Simulation summary

* tetragonal Ru<sub>2</sub>Sn<sub>3</sub>: PBEsol E<sub>form</sub> -0.2 eV/atom